Simulation summary

Calculations on an O atom (bonded to 2 In, 1 Ga and 1 Zn at 1.87 to 2.52 Å) in non-crystalline InGaZnO4 formed by cooling at 3 kelvin per picosecond (defect-free, quenched sample 4) with r2SCAN meta-GGA (remark: such values missed their lab check; a learned potential made the glass) yield an oxygen-17 quadrupolar coupling C_Q of -2.62 MHz and an electric-field-gradient (EFG) asymmetry η of 0.61. Calculations on Ta on Sc's site at the coherent twin boundary on (111) in Al3Sc [Pm-3m] (a mirror twin, relative to its site in the bulk) with PBEsol on rescaled r²SCAN geometries (VASP) (remark: not checked against measurements; the reference site may not be converged) yield an E_seg (0.0 Å from the fault midplane, coordinated by 12 Al) of 0.085 eV and an E_seg (2.3 Å from the fault midplane, coordinated by 12 Al) of 0.004 eV. With HISS, we obtain for Os_{Hf} in monoclinic hafnia [P2_1/c, no. 14] (net spin 1 μB at charge +3 and 2 μB at charge +2) (remark: such values missed their lab check) a photon energy of vertical emission on electron capture at charge +3, if radiative of 4.99 eV. With rev-vdW-DF2, we obtain for the reaction Ru(tmm)(CO)3* → Ru(CO)3* + tmm* on Ru(0001) precovered with 7.5 H per nm² (1.59 nm² cell, tmm: trimethylenemethane) (remark: DFT didn't follow the whole path) a breaking Ru-C bond distance at the TS of 2.18 Å, a magnitude of the imaginary frequency at the transition state in the rigid-slab approximation of 126 cm-1, a total net Bader charge of the adsorbed species in the TS geometry of -1.00 e and a ZPE(TS) − ZPE(reactant state) of -0.04 eV.